Cl-terminated m-HfO2(-111) (9.2 Cl nm⁻²), ligand transfer Cl* + HI → I* + HCl, which hands I to a top Hf atom (originally bonded to 4 O and 3 Cl), 1.31 nm² cell by r²SCAN+rVV10 (remark: includes the strain of a crowded layer; the saddle may be that of another motion) → ΔZPE of activation from the adsorbed state 0.03 eV, zero-point energy correction to the transition-state energy, relative to the separated reactants 0.06 eV
α-cristobalite SiO2(101) with 4.9 single silanols per nm², reaction O-SiH3* + iPrOH → O-SiH2(OiPr)* + H2 (co-reactant's ligand exchange; following O-H* + SiH3(NiPr2) → O-SiH3* + HNiPr2; the grafted Si is bonded to one O of the surface), 1.63 nm² cell by r²SCAN+rVV10 → ΔZPE (adsorbed reactants → transition state) -0.13 eV, zero-point energy correction to the transition-state energy relative to the separated reactants -0.07 eV, zero-point energy correction to the adsorption energy before reaction 0.06 eV, vibrational zero-point energy of the separated products relative to the separated reactants -0.16 eV
otherwise clean Si(001)-2×1, with its top layer of Ge, reaction SiHCl* → SiCl* + H* (decomposition of an adsorbed fragment; the group's H moves to a surface Ge atom that is two bonds from its site) bridging the two atoms of one dimer (Ge and Ge), 2.36 nm² cell by r²SCAN+rVV10 → ΔZPE‡ -0.10 eV, zero-point correction to the reaction energy -0.02 eV
β-Si3N4(0001) surface with 6.0 NH2/nm² and 6.0 NH/nm², reaction N-H* + SiBr4 → N-SiBr3* + HBr (first ligand exchange), 1.50 nm² cell by r²SCAN+rVV10 → ΔZPE (adsorbed reactants → transition state) 0.02 eV, zero-point energy correction to the transition-state energy relative to the separated reactants 0.03 eV, zero-point energy correction to the adsorption energy before reaction 0.01 eV, vibrational zero-point energy of the separated products relative to the separated reactants -0.14 eV